Relaxed structures from a DFT study of the reaction Si-H* + Sn(iPr)(NMe2)3 → Si-Sn(iPr)(NMe2)2* + HNMe2 (ligand exchange on a hydrogen-ended surface) on Si(100)-(2×1), with one H on each dimer atom

They can include metastable forms, forms that only their symmetry keeps from distorting, and reference structures, such as a clean host or a free molecule. Many lattices were held, and may come from another functional. Learned potentials proposed many of the starting structures, and made any amorphous part.

A slab (7 C, 42 H, 2 N, 56 Si and 1 Sn atoms), relaxed in r2SCAN+rVV10 with the first 32 atoms held:
108
Lattice="10.8715 0 0 0 10.8715 0 0 0 30" pbc="T T F"
H 0.806 0.806 6.005
H 6.239 0.804 6
H 1.912 1.912 6.005
H 7.35 1.914 6
H 3.524 3.524 6.005
H 8.957 3.522 6
H 4.63 4.63 6.005
H 10.068 4.632 6
H 0.804 6.239 6
H 6.242 6.242 6.005
H 7.348 7.348 6.005
H 1.914 7.35 6
H 3.522 8.957 6
H 8.959 8.959 6.005
H 4.632 10.068 6
H 10.066 10.066 6.005
Si 0 0 6.928
Si 5.436 0 6.928
Si 2.718 2.718 6.928
Si 8.154 2.718 6.928
Si 0 5.436 6.928
Si 5.436 5.436 6.928
Si 2.718 8.154 6.928
Si 8.154 8.154 6.928
Si 4.077 1.359 8.287
Si 9.513 1.359 8.287
Si 1.359 4.077 8.287
Si 6.795 4.077 8.287
Si 4.077 6.795 8.287
Si 9.513 6.795 8.287
Si 1.359 9.513 8.287
Si 6.795 9.513 8.287
Si 8.13 0.025 9.642
Si 5.461 2.695 9.642
Si 10.848 2.741 9.642
Si 8.178 5.41 9.642
Si 2.695 5.458 9.642
Si 0.022 8.132 9.642
Si 5.412 8.177 9.641
Si 2.74 10.849 9.643
Si 1.356 1.359 10.917
Si 4.077 4.074 10.914
Si 6.795 6.793 10.911
Si 9.513 9.516 10.914
Si 6.8 1.364 11.084
Si 9.511 4.073 11.086
Si 1.357 6.793 11.08
Si 4.077 9.512 11.081
Si 10.865 0.006 12.236
Si 2.716 2.717 12.228
Si 5.437 5.434 12.226
Si 8.153 8.155 12.22
Si 5.44 0.003 12.476
Si 8.158 2.717 12.497
Si -0.001 5.434 12.483
Si 2.712 8.155 12.478
Si 9.592 1.279 13.746
Si 4.002 1.432 13.715
Si 1.434 3.996 13.724
Si 6.718 4.16 13.728
Si 4.148 6.718 13.711
Si 9.432 6.876 13.712
Si 6.883 9.446 13.708
Si 1.278 9.59 13.717
Si 2.22 0.498 14.936
Si 4.921 3.228 14.927
Si 3.222 4.932 14.935
Si 7.639 5.963 14.935
Si 5.938 7.66 14.91
Si 10.352 8.669 14.928
Si 0.524 2.202 14.954
Si 8.64 10.373 14.982
H 8.276 2.652 16.115
H 2.602 0.116 16.33
H 5.286 2.844 16.322
H 2.853 5.308 16.332
H 8.007 5.627 16.34
H 5.558 8.04 16.303
H 10.751 8.266 16.307
H 0.194 2.563 16.361
H 5.29 10.588 17.126
C 8.372 2.928 17.173
H 9.174 3.681 17.24
H 7.435 3.438 17.466
Sn 7.967 10.794 17.482
N 8.68 1.779 17.986
C 5.847 10.638 18.071
H 9.486 7.66 18.203
H 5.757 1.955 18.259
H 0.27 9.43 18.272
H 5.665 8.477 18.397
H 7.816 7.994 18.697
H 10.666 0.196 18.769
C 5.49 1.052 18.813
N 9.084 9.677 18.788
C 8.86 8.248 18.896
C 5.525 9.421 18.927
H 4.41 1.087 19.006
C 10.488 10.004 18.951
H 4.475 9.46 19.248
C 8.781 2.131 19.389
H 9.653 2.783 19.558
H 5.997 1.097 19.782
H 7.893 2.677 19.755
H 6.142 9.397 19.831
H 9.096 7.902 19.914
H 8.905 1.238 20.007
H 10.811 9.775 19.979

A slab (7 C, 42 H, 2 N, 56 Si and 1 Sn atoms), relaxed in r2SCAN+rVV10 with the first 32 atoms held:
108
Lattice="10.8715 0 0 0 10.8715 0 0 0 30" pbc="T T F"
H 0.806 0.806 6.005
H 6.239 0.804 6
H 1.912 1.912 6.005
H 7.35 1.914 6
H 3.524 3.524 6.005
H 8.957 3.522 6
H 4.63 4.63 6.005
H 10.068 4.632 6
H 0.804 6.239 6
H 6.242 6.242 6.005
H 7.348 7.348 6.005
H 1.914 7.35 6
H 3.522 8.957 6
H 8.959 8.959 6.005
H 4.632 10.068 6
H 10.066 10.066 6.005
Si 0 0 6.928
Si 5.436 0 6.928
Si 2.718 2.718 6.928
Si 8.154 2.718 6.928
Si 0 5.436 6.928
Si 5.436 5.436 6.928
Si 2.718 8.154 6.928
Si 8.154 8.154 6.928
Si 4.077 1.359 8.287
Si 9.513 1.359 8.287
Si 1.359 4.077 8.287
Si 6.795 4.077 8.287
Si 4.077 6.795 8.287
Si 9.513 6.795 8.287
Si 1.359 9.513 8.287
Si 6.795 9.513 8.287
Si 8.128 0.023 9.642
Si 5.459 2.693 9.642
Si 10.849 2.742 9.641
Si 8.176 5.413 9.642
Si 2.695 5.459 9.642
Si 0.021 8.132 9.642
Si 5.413 8.178 9.642
Si 2.743 10.848 9.643
Si 1.36 1.36 10.912
Si 4.078 4.075 10.914
Si 6.795 6.798 10.915
Si 9.507 9.511 10.915
Si 6.791 1.355 11.084
Si 9.511 4.075 11.081
Si 1.361 6.798 11.08
Si 4.079 9.513 11.086
Si 10.867 0.003 12.221
Si 2.72 2.716 12.228
Si 5.436 5.438 12.224
Si 8.147 8.159 12.237
Si 8.15 2.713 12.479
Si 10.87 5.44 12.474
Si 2.719 8.155 12.483
Si 5.437 10.867 12.496
Si 9.577 1.27 13.715
Si 3.995 1.434 13.729
Si 1.435 4.006 13.709
Si 6.719 4.154 13.712
Si 4.158 6.719 13.721
Si 9.434 6.871 13.716
Si 6.873 9.433 13.746
Si 1.276 9.594 13.711
Si 2.189 0.514 14.934
Si 0.494 2.217 14.912
Si 4.925 3.235 14.927
Si 3.221 4.933 14.933
Si 7.653 5.933 14.936
Si 10.357 8.669 14.925
Si 5.949 7.63 14.953
Si 8.65 10.379 14.985
H 5.502 10.76 16.117
H 2.521 0.145 16.34
H 0.123 2.601 16.306
H 5.311 2.875 16.323
H 2.844 5.304 16.329
H 8.033 5.546 16.329
H 10.765 8.269 16.302
H 5.585 7.966 16.358
H 8.574 2.8 17.156
H 4.452 9.894 17.249
C 5.222 10.679 17.175
Sn 8.241 0.141 17.498
H 4.731 0.758 17.459
N 6.362 10.355 17.993
C 8.486 2.247 18.1
H 6.304 2.459 18.25
H 9.465 7.772 18.19
H 0.442 9.363 18.24
H 10.649 2.313 18.448
H 7.842 8.302 18.682
H 0.156 0.15 18.795
C 7.21 2.671 18.823
N 9.298 9.818 18.787
C 8.908 8.423 18.887
C 10.729 9.982 18.942
C 9.709 2.512 18.968
H 7.233 3.75 19.025
H 9.725 3.566 19.277
C 6.005 10.257 19.395
H 5.325 9.405 19.558
H 5.487 0.287 19.767
H 7.118 2.16 19.787
H 9.69 1.905 19.878
H 9.105 8.048 19.904
H 0.167 9.691 19.958
H 6.894 10.097 20.011

A slab (7 C, 42 H, 2 N, 56 Si and 1 Sn atoms), relaxed in r2SCAN+rVV10 with the first 32 atoms held:
108
Lattice="10.8715 0 0 0 10.8715 0 0 0 30" pbc="T T F"
H 0.806 0.806 6.006
H 6.239 0.804 6
H 1.912 1.912 6.006
H 7.35 1.914 6
H 3.524 3.524 6.006
H 8.957 3.522 6
H 4.63 4.63 6.006
H 10.068 4.632 6
H 0.804 6.239 6
H 6.242 6.242 6.006
H 7.348 7.348 6.006
H 1.914 7.35 6
H 3.522 8.957 6
H 8.959 8.959 6.006
H 4.632 10.068 6
H 10.066 10.066 6.006
Si 0 0 6.928
Si 5.436 0 6.928
Si 2.718 2.718 6.928
Si 8.154 2.718 6.928
Si 0 5.436 6.928
Si 5.436 5.436 6.928
Si 2.718 8.154 6.928
Si 8.154 8.154 6.928
Si 4.077 1.359 8.287
Si 9.513 1.359 8.287
Si 1.359 4.077 8.287
Si 6.795 4.077 8.287
Si 4.077 6.795 8.287
Si 9.513 6.795 8.287
Si 1.359 9.513 8.287
Si 6.795 9.513 8.287
Si 8.129 0.024 9.643
Si 5.46 2.693 9.643
Si 10.849 2.742 9.641
Si 8.177 5.412 9.643
Si 2.695 5.458 9.642
Si 0.021 8.133 9.643
Si 5.414 8.177 9.642
Si 2.743 10.848 9.643
Si 1.36 1.361 10.913
Si 4.078 4.075 10.914
Si 6.796 6.795 10.915
Si 9.508 9.514 10.918
Si 6.793 1.357 11.087
Si 9.51 4.072 11.083
Si 1.36 6.797 11.079
Si 4.082 9.514 11.083
Si 10.866 0.007 12.225
Si 2.72 2.716 12.229
Si 5.436 5.435 12.226
Si 8.149 8.156 12.235
Si 5.438 -0.001 12.495
Si 8.15 2.714 12.488
Si 10.87 5.437 12.474
Si 2.722 8.156 12.477
Si 9.582 1.275 13.73
Si 3.998 1.437 13.731
Si 1.435 4.005 13.71
Si 6.716 4.155 13.722
Si 4.156 6.72 13.717
Si 9.436 6.869 13.716
Si 6.872 9.432 13.74
Si 1.284 9.596 13.703
Si 2.195 0.511 14.933
Si 0.506 2.218 14.924
Si 4.92 3.239 14.936
Si 3.217 4.938 14.932
Si 7.648 5.942 14.935
Si 5.943 7.636 14.949
Si 10.37 8.665 14.914
Si 8.659 10.363 14.973
H 5.584 0.056 16.143
H 2.523 0.14 16.339
H 0.155 2.6 16.325
H 5.287 2.878 16.336
H 2.837 5.315 16.327
H 8.021 5.571 16.331
H 10.781 8.289 16.297
H 5.579 7.972 16.354
H 8.533 2.937 16.633
H 4.489 9.923 17.108
C 5.265 10.705 17.17
Sn 8.312 10.733 17.534
H 4.772 0.742 17.562
C 8.29 2.923 17.702
H 7.198 2.896 17.791
H 9.458 7.331 17.935
N 6.374 10.266 17.971
H 8.624 3.88 18.124
H 7.778 7.854 18.201
H 10.023 1.806 18.318
C 8.934 1.755 18.434
H 0.428 8.948 18.495
C 8.798 7.926 18.591
N 9.203 9.31 18.698
C 10.569 9.462 19.144
H 10.85 10.519 19.19
H 5.289 9.078 19.327
C 5.99 9.93 19.324
H 8.81 7.443 19.582
H 5.484 10.764 19.841
C 8.565 1.733 19.912
H 6.867 9.646 19.912
H 7.48 1.664 20.047
H 10.692 9.044 20.156
H 9.018 0.891 20.443
H 8.895 2.658 20.403

A slab (7 C, 42 H, 2 N, 56 Si and 1 Sn atoms), relaxed in r2SCAN+rVV10 with the first 32 atoms held:
108
Lattice="10.8715 0 0 0 10.8715 0 0 0 30" pbc="T T F"
H 0.806 0.806 6.005
H 6.239 0.804 6
H 1.912 1.912 6.005
H 7.35 1.914 6
H 3.524 3.524 6.005
H 8.957 3.522 6
H 4.63 4.63 6.005
H 10.068 4.632 6
H 0.804 6.239 6
H 6.242 6.242 6.005
H 7.348 7.348 6.005
H 1.914 7.35 6
H 3.522 8.957 6
H 8.959 8.959 6.005
H 4.632 10.068 6
H 10.066 10.066 6.005
Si 0 0 6.928
Si 5.436 0 6.928
Si 2.718 2.718 6.928
Si 8.154 2.718 6.928
Si 0 5.436 6.928
Si 5.436 5.436 6.928
Si 2.718 8.154 6.928
Si 8.154 8.154 6.928
Si 4.077 1.359 8.287
Si 9.513 1.359 8.287
Si 1.359 4.077 8.287
Si 6.795 4.077 8.287
Si 4.077 6.795 8.287
Si 9.513 6.795 8.287
Si 1.359 9.513 8.287
Si 6.795 9.513 8.287
Si 8.13 0.023 9.643
Si 5.462 2.693 9.641
Si 10.849 2.74 9.641
Si 8.178 5.41 9.643
Si 2.694 5.459 9.641
Si 0.02 8.134 9.642
Si 5.413 8.178 9.639
Si 2.741 10.849 9.644
Si 1.355 1.358 10.918
Si 4.077 4.074 10.908
Si 6.796 6.797 10.909
Si 9.509 9.514 10.921
Si 6.798 1.359 11.085
Si 9.513 4.069 11.083
Si 1.356 6.797 11.079
Si 4.083 9.513 11.081
Si 10.859 0.007 12.24
Si 2.722 2.715 12.223
Si 5.436 5.437 12.215
Si 8.149 8.153 12.233
Si 8.157 2.712 12.494
Si 10.87 5.433 12.475
Si 2.717 8.159 12.474
Si 5.445 10.869 12.487
Si 4.006 1.436 13.716
Si 1.439 4.001 13.708
Si 6.717 4.16 13.709
Si 4.149 6.716 13.703
Si 9.431 6.863 13.715
Si 6.885 9.44 13.736
Si 1.286 9.597 13.713
Si 9.585 1.278 13.757
Si 2.215 0.516 14.932
Si 0.514 2.227 14.942
Si 4.932 3.233 14.92
Si 3.227 4.929 14.925
Si 7.638 5.944 14.94
Si 5.928 7.646 14.925
Si 10.369 8.652 14.914
Si 8.666 10.356 14.999
H 2.597 0.124 16.319
H 0.145 2.629 16.331
H 5.326 2.871 16.306
H 2.853 5.305 16.321
H 8.011 5.562 16.335
H 5.513 8.019 16.312
H 10.772 8.256 16.297
H 0.165 0.034 17.033
H 5.035 10.497 17.397
Sn 8.072 10.527 17.541
H 4.512 1.295 17.623
H 7.472 7.868 17.568
C 5.186 0.518 18.015
N 6.56 0.958 17.967
C 0.124 0.218 18.112
H 0.805 1.058 18.321
H 6.158 3.003 18.253
H 9.829 8.039 18.39
C 7.694 8.532 18.41
N 9.647 0.528 18.524
H 7.83 2.508 18.581
H 0.543 10.197 18.614
C 6.785 2.2 18.67
H 5.57 8.734 18.887
H 4.841 0.282 19.038
C 8.984 8.072 19.083
C 6.523 8.538 19.382
H 8.854 7.063 19.496
H 6.539 2.132 19.746
H 6.442 7.564 19.883
H 9.261 8.729 19.912
C 9.556 0.728 19.957
H 6.65 9.294 20.165
H 8.516 0.837 20.275
H 10.09 1.645 20.254
H 10.001 10.769 20.535
